Simulation summary

crystal  case  theory  remark  result
polar orthorhombic (Pca21) Hf0.5Zr0.5O2 with uncompensated vacancies on 3.12% of the O sites  (001) film at -2% biaxial strain, one quasi-random Hf16Zr16O62 cell, single domain, axis 1 the long one and 3 along the polarization as counted from fluorite  r2SCAN+rVV10  not checked against measurements  piezoelectric constant e33 -1.28 C/m²; piezoelectric constant e31 -0.85 C/m²; piezoelectric constant e32 -1.67 C/m²; piezoelectric constant e15 -0.05 C/m²; piezoelectric constant e24 0.81 C/m²
hydroxylated bixbyite Y2O3(111), with 3.1 bridging OH per nm²  etch step *Y + *OH + HF(g) + HF(g) → *Y-F + HF(g) + H2O(g) (HF turning OH into H2O, with a second HF as the proton's relay), surface area of 1.94 nm² per cell  RPBE//r2SCAN+rVV10  not checked against measurements; a barrierless path may exist; a higher saddle may lie on the way; the saddle covers only a later part of the step; the saddle may be that of another motion  activation barrier (from the start of the path) 0.11 eV; transition-state energy (relative to the separated reactants) -1.63 eV; overall barrier (largest rise from any state to a later one, desorption included) 1.05 eV